First-principles data

r2SCAN+D3(BJ) predicts that Hf2TaNbTe8 (C2/m) has a heat of formation of -0.69 eV atom⁻¹.